Q: What does B2GP-PLYP-D3(BJ)//ωB97X-D3(BJ) give for gaseous ZnH(hmds) (name: (bis(trimethylsilyl)amido)hydridozinc) (remark: not checked against measurements; the ion is at best metastable)?
A: The adiabatic electron affinity (AEA) is -0.10 eV and the vertical detachment energy of the anion is 1.06 eV.

Task: estimate the transition-state theory with Eckart tunneling on ωB97M-V//ωB97X-D3(BJ) result for the gas-phase ligand exchange In(CH3)3 + SiH(CH3)3 → InH(CH3)2 + Si(CH3)4 (remark: not checked against measurements).
Answer: common logarithm of the high-pressure limiting rate coefficient in cm³ molecule⁻¹ s⁻¹ at 100 °C -34.6, common logarithm of the high-pressure limiting rate coefficient in cm³ molecule⁻¹ s⁻¹ at 200 °C -30.6, common logarithm of the high-pressure limiting rate coefficient in cm³ molecule⁻¹ s⁻¹ at 300 °C -28.0 and common logarithm of the high-pressure limiting rate coefficient in cm³ molecule⁻¹ s⁻¹ at 400 °C -26.1